First-principles data

rev-vdW-DF2//r²SCAN+rVV10 gives the reaction Ni* + 2 F* + 2 Zn(C2H5)2(g) → Ni vacancy + Ni(C2H5)2(g) + 2 ZnF(C2H5)(g) at a top Ni atom (originally bonded to 5 F) on NiF2 (110) surface (lateral cell area of 1.20 nm²) (remark: r2SCAN+rVV10 missed its lab check on which materials etch; its electronic state is in doubt) a ΔE_rxn per atom removed (overall reaction) of 2.79 eV.

HSE06 gives O on N's site with added H near the interface of Si3N4 on the polar faces of GaN (3.9 Å into the GaN from interface 1, the Ga face, (0001), of GaN against Si3N4) (remark: one site in one model) an integrated spin density in charge state +2 of 0.00 Bohr magnetons.